Computed values

formula & space group & system & functional & remark & result & observed \\
\hline
tetragonal Rb$_2$LiTeH & P4/mmm, no. 123 & - & PET-OMat-S (machine-learned potential) & - & lowest optical phonon at the zone centre (negative if imaginary) -490.6 cm⁻¹ & - \\
cubic germanium dioxide (GeO$_2$) & Pa$\bar{3}$, no. 205 & - & HISS & - & calculated smallest direct gap 4.715 eV & GeO2 (rutile, P42/mnm): band gap 4.68 eV \\
tetragonal NiCoS$_2$ & P$\bar{4}$m2, no. 115 & +0.5% uniaxial strain along [100] & rVV10 & - & net magnetic moment 0.00 μB/atom & - \\
hexagonal YbHgSn & P6$_3$mc, no. 186 & +2% biaxial strain in the (0001) plane, other dimensions held & optB86b-vdW & doubtful & density of states within about 0.2 eV of the Fermi level 0.204 states/eV per atom & - \\
Al2CS & I-42d & - & r²SCAN & doubtful & hole mass (harmonic mean over directions) 0.519 m_e & - \\
trigonal In$_5$AlAs$_6$ & P3m1, no. 156 & - & r²SCAN & - & calculated smallest direct gap 0.390 eV & - \\
rhombohedral HgGa$_4$P$_4$Te & R3m, no. 160 & - & GGA-PBEsol & - & calculated band gap 0.00 eV & - \\
tetragonal strontium aluminum niobate (Sr$_2$AlNbO$_6$) & I4/m, no. 87 & +2.4% uniaxial strain along [110] & r²SCAN & doubtful; without LO-TO splitting & highest zone-center phonon frequency 842 cm-1 & - \\
monoclinic Ba$_3$In$_2$As$_3$P & C2, no. 5 & - & HISS & - & volume 31.7 Å³/atom & - \\
rhombohedral Ag$_8$SF$_6$ & R$\bar{3}$, no. 148 & +0.5% biaxial strain in the (10-10) plane & PET-MAD-S 1.6 (machine-learned potential) & without LO-TO splitting & highest zone-center phonon frequency 347 cm-1 & - \\
rhombohedral Rb$_2$AuF & R$\bar{3}$m, no. 166 & - & LDA & - & hole mass (harmonic mean over directions) 2.006 m_e & - \\
hexagonal CaAu$_2$Al & P6$_3$/mmc, no. 194 & - & GGA-PBEsol & - & lowest optical phonon at the zone centre (negative if imaginary) 53.15 cm⁻¹; resistivity from phonons at 300 K (in the basal plane) 10.39 μΩ cm; resistivity from phonons at 300 K (along c) 35.19 μΩ cm; electron-phonon coupling constant λ 0.353; electrons' mean free path at 300 K 10.79 nm & - \\